{"formula": "VMoSSe₃", "sg": "#156", "case": "in the WMoSSe₃ lattice", "xc": "rVV10", "⟨d_NN⟩ [Å]": 2.505, "average distance from the V site to its 6 nearest neighbors [Å]": 2.516}
{"formula": "SnSSe", "sg": "#156", "case": "in the MoSSe lattice", "xc": "PBE+D3(BJ)", "⟨d_NN⟩ [Å]": 2.655, "average distance from the Sn site to its 6 nearest neighbors [Å]": 2.703}
{"formula": "Tl2Ga2SeTe3", "sg": "Fmm2", "case": "+2% biaxial strain in the (100) plane, other dimensions held", "xc": "DFT (PBEsol)", "⟨d_NN⟩ [Å]": 2.751, "shortest bond length from Se to its first coordination sphere [Å]": 2.457, "distance from selenium to the furthest atom in its first coordination sphere [Å]": 2.457}
{"formula": "Ge₂BiSb₃Te₈", "sg": "#6", "case": "+2% biaxial (001) strain at constant perpendicular cell length", "xc": "rev-vdW-DF2", "⟨d_NN⟩ [Å]": 3.007, "shortest bond length from Ge to its first coordination sphere [Å]": 2.874, "distance from germanium to the furthest atom in its first coordination sphere [Å]": 2.907}
{"formula": "PbGeC₂", "sg": "#156", "case": "in the PbSiC₂ lattice", "xc": "DFT (PBEsol)", "⟨d_NN⟩ [Å]": 2.029, "average distance from the Ge site to its 4 nearest neighbors [Å]": 2.016}
{"formula": "InGa₂P₂Sb", "sg": "#156", "case": "in the InGa₂As₂Sb lattice", "xc": "DFT (PBE)", "⟨d_NN⟩ [Å]": 2.567, "average distance from the P site to its 4 nearest neighbors [Å]": 2.560}
{"formula": "RbLaAl₂Ge₂", "sg": "#25", "case": "in the CsLaAl₂Ge₂ lattice", "xc": "DFT (PBE)", "⟨d_NN⟩ [Å]": 2.833, "average distance from the Rb site to its 12 nearest neighbors [Å]": 3.594}
{"formula": "Zn2STe", "sg": "P3m1", "case": "+3.38% shear strain between [1-100] and [11-20]", "xc": "DFT (PBE)", "⟨d_NN⟩ [Å]": 2.453, "shortest bond length from Zn to its first coordination sphere [Å]": 2.346, "distance from zinc to the furthest atom in its first coordination sphere [Å]": 2.659}
{"formula": "WSeTe", "sg": "#164", "case": "+2% biaxial (0001) strain at constant perpendicular cell length", "xc": "r2SCAN+D3(BJ)", "⟨d_NN⟩ [Å]": 2.616, "shortest bond length from Te to its first coordination sphere [Å]": 2.720, "distance from tellurium to the furthest atom in its first coordination sphere [Å]": 2.720}
{"formula": "rubidium bromide (RbBr)", "sg": "#225", "case": "in the RbI lattice", "xc": "DFT (PBE)", "⟨d_NN⟩ [Å]": 3.746, "average distance from the Br site to its 6 nearest neighbors [Å]": 3.746}
{"formula": "SbAlSe2Te", "case": "sheet", "xc": "DFT (PBEsol)", "⟨d_NN⟩ [Å]": 2.728, "thickness d from the bottommost to the topmost atom [Å]": 6.485, "a-axis lattice constant [Å]": 3.940, "average distance from the Al site to its 6 nearest neighbors [Å]": 2.725}
{"formula": "BaNi2As2", "sg": "C2/m", "case": "+2% biaxial strain in the (001) plane, other dimensions held", "xc": "DFT (PBE)", "⟨d_NN⟩ [Å]": 2.586, "shortest bond length from Ba to its first coordination sphere [Å]": 3.490, "distance from barium to the furthest atom in its first coordination sphere [Å]": 4.253}
{"formula": "Mn₂SeTe", "sg": "#187", "case": "+2.4% biaxial (0001) strain at constant perpendicular cell length", "xc": "DFT (PBE)", "⟨d_NN⟩ [Å]": 2.780, "shortest bond length from Te to its first coordination sphere [Å]": 2.868, "distance from tellurium to the furthest atom in its first coordination sphere [Å]": 2.868}
{"formula": "Cu₆GaBi", "sg": "#187", "case": "+1% biaxial (0001) strain at constant perpendicular cell length", "xc": "DFT (PBE)", "⟨d_NN⟩ [Å]": 2.603, "shortest bond length from Bi to its first coordination sphere [Å]": 2.813, "distance from bismuth to the furthest atom in its first coordination sphere [Å]": 2.866}
{"formula": "TiNbCN", "sg": "#123", "case": "in the HfNbCN lattice", "xc": "r2SCAN meta-GGA", "⟨d_NN⟩ [Å]": 2.240, "average distance from the Ti site to its 6 nearest neighbors [Å]": 2.252}
{"formula": "InGa₂AlSb₄", "sg": "#25", "case": "uniaxial strain ∥ [100]: -1.5%, transverse dimensions constant", "xc": "r2SCAN meta-GGA", "⟨d_NN⟩ [Å]": 2.673, "shortest bond length from In to its first coordination sphere [Å]": 2.789, "distance from indium to the furthest atom in its first coordination sphere [Å]": 2.792}
{"formula": "Hf₄AlGeC₂", "sg": "#187", "case": "in the Ti₄AlGeC₂ lattice", "xc": "DFT-LDA", "⟨d_NN⟩ [Å]": 2.277, "average distance from the Hf site to its 3 nearest neighbors [Å]": 2.141}
{"formula": "BiSbS₃", "case": "2D sheet, in the BiSbSe₃ lattice", "xc": "DFT (PBEsol)", "⟨d_NN⟩ [Å]": 2.750, "thickness d from the bottommost to the topmost atom [Å]": 6.297, "mean first-shell distance ⟨R⟩ for the S site [Å]": 2.823}
{"formula": "silicon(IV) oxide (SiO₂)", "sg": "#180", "case": "+2% biaxial (0001) strain at constant perpendicular cell length", "xc": "DFT (PBE)", "⟨d_NN⟩ [Å]": 1.638, "shortest bond length from O to its first coordination sphere [Å]": 1.638, "distance from oxygen to the furthest atom in its first coordination sphere [Å]": 1.638}
{"formula": "Bi2Sb4Te9", "case": "sheet, +2% biaxial strain in its plane", "xc": "DFT (PBE)", "⟨d_NN⟩ [Å]": 3.072, "thickness d from the bottommost to the topmost atom [Å]": 7.382, "shortest bond length from Bi to its first coordination sphere [Å]": 3.108, "distance from bismuth to the furthest atom in its first coordination sphere [Å]": 3.275}
{"formula": "Ta₂NbC₃", "sg": "#139", "case": "+4.5% shear, axes [100] and [001]", "xc": "DFT (PBE)", "⟨d_NN⟩ [Å]": 2.222, "shortest bond length from C to its first coordination sphere [Å]": 2.207, "distance from carbon to the furthest atom in its first coordination sphere [Å]": 2.270}
{"formula": "HfZr4S5Se5", "sg": "P3m1", "case": "on the lattice of HfTi4S5Se5", "xc": "PBE+D3(BJ)", "⟨d_NN⟩ [Å]": 2.555, "average distance from the Zr site to its 6 nearest neighbors [Å]": 2.557}
{"formula": "IrPt₃Si₄", "sg": "#6", "case": "+2.4% biaxial (010) strain at constant perpendicular cell length", "xc": "r2SCAN meta-GGA", "⟨d_NN⟩ [Å]": 2.428, "shortest bond length from Ir to its first coordination sphere [Å]": 2.420, "distance from iridium to the furthest atom in its first coordination sphere [Å]": 3.018}
{"formula": "Ga4SnO8", "sg": "C2/m", "case": "+4.5% biaxial strain in the (100) plane, other dimensions held", "xc": "DFT (PBE)", "⟨d_NN⟩ [Å]": 1.964, "shortest bond length from O to its first coordination sphere [Å]": 1.911, "distance from oxygen to the furthest atom in its first coordination sphere [Å]": 2.206}